According to PBEsol, ordered Mg₀.₇₅Cd₀.₂₅Se (#166) has a crystal density of 5.000 g cm⁻³, a mean NN distance of 2.741 Å, a lattice parameter a of 3.890 Å, a lattice constant c of 38.10 Å and a mean bond length between the Cd site and its 6 nearest neighbours of 2.800 Å.